Simulation summary

According to r²SCAN+rVV10//rev-vdW-DF2, CH3CH2CH2 adsorbed on the Ru (10-11) facet (remark: the same calculation in rev-vdW-DF2 missed its lab check) has a formation energy w.r.t. CH4(g) + H2(g) of 1.02 eV.

According to GGA-PBEsol, the Σ13 (001) twist grain boundary in fcc Rh (remark: the same calculation in r2SCAN missed its lab check) has a grain-boundary energy, γGB of 1.332 J/m2.

According to GGA-PBEsol, monoclinic (P21/c) ZrO2 with Zn on 9.38% of the cation sites and compensating vacancies on 4.69% of the O sites (stress-free, one quasi-random Zr29Zn3O61 cell) (remark: not checked against measurements) has a mean optical dielectric constant of 5.15.

According to ωB97X-D3(BJ), the gas-phase ligand-exchange reaction IrF6 + AlCl3 → IrClF5 + AlCl2F has an Ir-Cl distance (new bond, first product) of 2.19 angstrom, a Mayer bond order between the newly bonded Ir and Cl atoms in the first product of 1.17, a Hirshfeld partial charge on the Ir atom of the first product of 0.78 e, a r_Al–F (new bond in product 2) of 1.64 angstrom, an Al-F Mayer BO (bond formed, product 2) of 1.15 and a Hirshfeld charge at the Al center of the second product of 0.64 e.

According to B2GP-PLYP-D3(BJ)//ωB97X-D3(BJ), the gas-phase dissociative ionization e⁻ + AlMe(nBu) → Al(nBu)⁺ + CH3 + 2 e⁻ (remark: not checked against measurements) has a reaction threshold energy from thermochemistry at 0 K of 9.01 eV.

At the HSE level, H at an interstitial site next to the O vacancy (H_{i}–V_{O}) in sinoite (disilicon dinitride oxide) (in its lowest form at each charge) (remark: not checked against measurements) shows a relaxation volume for q = -1, EF at the VBM of -4.2 Å³, an Ω_rel for q = -1 with EF at the conduction-band minimum of -13.5 Å³, a linear strain dependence of the formation energy under in-plane biaxial tension on (001), defect charge -1, Fermi level pinned at the valence band edge of 141 meV/% and a slope of defect formation energy vs. tensile strain, uniaxial stress along [100], charge -1, Fermi level at the valence band edge of 94 meV/%.

At the collision-limit rate theory on r²SCAN-D4//ωB97X-D3(BJ) level, HfF4 + CH3OH → Hf(CH3O)F3 + HF (gas-phase protonolysis) (remark: the same calculation in ωB97M-V missed its lab check on rates; no saddle was found, and the real rate may be far lower) shows an upper bound on log10(k∞/cm³ molecule⁻¹ s⁻¹) at 100 °C of -14.3, an upper bound on log10(k∞/cm³ molecule⁻¹ s⁻¹) at 200 °C of -13.3, an upper bound on log10(k∞/cm³ molecule⁻¹ s⁻¹) at 300 °C of -12.7 and an upper bound on log10(k∞/cm³ molecule⁻¹ s⁻¹) at 400 °C of -12.2.

At the rev-vdW-DF2 level, Mo-site vacancy in a freestanding two-dimensional MoSi2N4 monolayer (remark: such values missed their lab check) shows an acceptor ionization energy (0/-1) of 0.93 eV, an Ec − ε(0/-1) of 0.84 eV, a charge-state transition energy E(0/-1) on the absolute vacuum scale of -4.65 eV, an ε(-1/-2) − Ev of 1.81 eV, an Ec − ε(-1/-2) of -0.05 eV and a charge-state transition energy E(-1/-2) on the absolute vacuum scale of -3.77 eV.

According to r²SCAN+rVV10, In adatom on free-standing single-layer hexagonal BN with an SW defect (at the transition state for passing through) (remark: the atom heals the defect) has a sheet distortion energy (E_dist) of 5.63 eV.

At the ωB97X-D3(BJ) level, gaseous TaCl3I⁺ (singlet, cation of: trichloroiodotantalum) shows a zero-point energy EZP of 0.139 eV, a lowest harmonic vibrational wavenumber of 94 cm^-1 and a highest harmonic vibrational frequency of 476 cm^-1.

According to r²SCAN, an In atom (bonded to 4 O; 3.56 Å from the defect) at interstitial H (charge +1; as a hydroxyl; nearest metals Ga at 2.4 Å, Zn at 2.5 Å, Ga at 3.2 Å, In at 3.3 Å and In at 3.6 Å) in amorphous In-Ga-Zn oxide (In:Ga:Zn = 1:1:2) (remark: not checked against measurements; a learned potential made the glass; without the cell's charged background, about 0.2 eV higher per unit of positive charge; with the core hole its sign may differ) has an In 1s BE shift (initial state only) vs. mean In BE of the defect-free film of 0.44 eV and an In 1s binding energy shift without final-state effects, relative to the same atom in the absence of the defect of -0.03 eV.

According to r²SCAN+rVV10, the etch step (*Si)3SiH + HF(g) + H2O(g) → (*Si)2SiHF + *SiH + H2O(g) (HF breaking the Si-Si back bond, with H2O as the proton's relay) on mono-H-terminated Si(111), one H per top-layer Si (1.15 nm² cell) has a d(Si–F) of the new bond in the product of 1.62 angstrom and a d(Si–H) of the new bond in the product of 1.49 angstrom.

According to TASK, an O vacancy with added 2 H near the interface of amorphous SiO2 on amorphous InGaZnO4 (0.8 Å into the amorphous InGaZnO4 from interface 1) (remark: one site in one model; one charge is only metastable; the passivant doesn't stay bonded at the defect; includes a wider rearrangement of the stack; an unsure charge correction; its depth differs with its charge; the same calculation in HSE06 missed its lab check) has a (+4/+3) charge transition level above the a-InGaZnO4 VBM of 2.97 eV.

According to r²SCAN-D4//ωB97X-D3(BJ), the gas-phase ion-pair formation e⁻ + CF3OO → CF3⁺ + O2⁻ + e⁻ (parent molecule: trifluoromethylperoxyl radical) (remark: not checked against measurements) has a reaction threshold energy from thermochemistry at 0 K of 10.32 eV.

According to HSE06//r²SCAN+rVV10, the removal of one surface atom as LaF3(g) on rearranged form of hydroxylated hexagonal La2O3(0001), with OH, after replacing 5.0 OH per nm² by F (1.20 nm² cell) (remark: not checked against measurements; an upper bound) has a ΔE_removal at the most favorable site found, with any ligands drawn from the surface of 5.40 eV.

At the r²SCAN level, H at an interstitial site (H_{i}) in ruthenium(IV) oxide (P42/mnm, no. 136) (most stable site, H next to 1 O, H taken from H2 gas) (remark: not checked against measurements; run without spin, though r2SCAN would give the crystal moments) shows a solution energy E_sol excluding zero-point energy of -0.26 eV and a solution energy E_sol including zero-point energy of -0.07 eV.

At the optB88-vdW//r²SCAN+rVV10 level, the reaction O-[C3H9Si]* + Hf(NMe2)4 → O-Hf(NMe2)3* + [C3H9Si]NMe2 (Hf(NMe2)4 = tetrakis(dimethylamido)hafnium) at a full inhibitor layer of (dimethylamino)trimethylsilane (bound by SiMe3(NMe2) + H* → SiC3H9* + C2H7N; 2.7 per nm²) on W native oxide, modeled as a-WO3 with 4.1 OH/nm² (1.46 nm² cell) (remark: not checked against measurements; a lower path may exist; a surface atom is drawn up, over an unknown barrier; an unconfirmed saddle; one patch of a glass that a learned potential made) shows an apparent barrier (transition state vs. separated reactants) of 1.35 eV and an energy barrier with respect to the adsorbed state of 2.27 eV.

According to harmonic transition-state theory on RPBE//rev-vdW-DF2, CH3NHCH2CH2N(CH3)CH3* dissociation to CH3N(CH3)CH2CH2NCH3* + H* on the NiSi(111) surface exposing both Ni and Si has a log10 k_fwd (s⁻¹) at 200 °C of 9.1, a log10 k_fwd (s⁻¹) at 300 °C of 9.9, a log10 k_fwd (s⁻¹) at 400 °C of 10.4, a log10 of the backward rate constant in site⁻¹ s⁻¹ at 300 °C and unit coverages of 1.7 and a base-10 logarithm of the reactive sticking coefficient at 300 °C of -9.8.

At the r²SCAN+rVV10 level, Y-substituted wurtzite Ga0.75Sc0.25N (16.7% cation-site substitution) (stress-free, one quasi-random Ga28Sc12Y8N48 cell, uniform polarization reversal through the layered hexagonal structure) shows a transition-state volume per cation of 25.05 Å³, a lattice parameter ratio c/a of the transition-state structure of 1.316 and a calculated energy gap (at the transition state) of 1.70 eV.

According to r²SCAN, Tl2Sr (P63/mmc, no. 194) (r2SCAN structure) has a ρ₀λ product along a (constant mean free path approximation) of 45.4 ×10⁻¹⁶ Ω m², a ρ₀λ product along c (constant mean free path approximation) of 48.1 ×10⁻¹⁶ Ω m² and a resistivity-mean free path product ρλ in the constant-λ approximation (from the orientationally averaged conductivity) of 46.3 ×10⁻¹⁶ Ω m².

At the r²SCAN+rVV10 level, the reaction O-H* + HfCp2Me2 → O-Hf(C5H5)Me2* + CpH (HfCp2Me2 = bis(cyclopentadienyl)dimethylhafnium) on hydroxylated monoclinic ZrO2(-111) with 4.5 bridging OH nm⁻² (1.33 nm² cell) (remark: this method missed its lab check on barriers; a lower path may exist; includes a rearrangement of the surface) shows an energy barrier with respect to the adsorbed state of 0.75 eV.

According to optB88-vdW//r²SCAN+rVV10, MoCl5 adsorbed on a full inhibitor layer of butylphosphonic acid (bound by BuPO3H2 + OH* → PC4H10O3* + H2O; 0.7 per nm²) on SiOCH, modeled as methylated amorphous SiO2 with 2.8 Si-CH3 and 1.4 OH per nm² (1.45 nm² cell) (remark: not checked against measurements; one patch of a glass that a learned potential made; the slab may have a lower form) has a ΔE_ads for the molecularly adsorbed state (negative = stable) of -1.44 eV.

At the r²SCAN level, indium (I4/mmm, no. 139) (body-centred tetragonal structure, in tension along [001], other stresses relaxed) (remark: in r2SCAN the structure is unstable, or nearly so, even before it's strained) shows a volumetric strain at a tensile strain of 30% of 14.0 %, a volumetric strain at a tensile strain of 32.5% of 15.8 %, a volumetric strain at a tensile strain of 35% of 17.6 %, a volumetric strain at a tensile strain of 37.5% of 19.5 %, a volumetric strain at a tensile strain of 40% of 21.4 % and a volumetric strain at a tensile strain of 42.5% of 23.3 %.

At the r²SCAN level, amorphous Ti42C17N41 with one added Sb atom (relaxed from the largest voids, mean over sites) (remark: a learned potential made the glass) shows a Bader charge of Sb at rest of 0.25 e, a volume enclosed by the zero-flux surfaces around Sb at its equilibrium site of 24.9 Å³, a Sb magmom, relaxed site of 0.0 μB and a separation of the antimony atom from its closest neighbor in the relaxed state of 2.22 angstrom.